rhombohedral NbTaHf2C2N2 (R3m), 1:1 superlattice
functional: PET-OMat-S (machine-learned potential)
incompressibility: 264 GPa

hexagonal MoWSe2S2 (P-6m2), 2:2 superlattice
functional: GLLB-SC
hole eff. mass (directional harmonic avg.): 0.778 m₀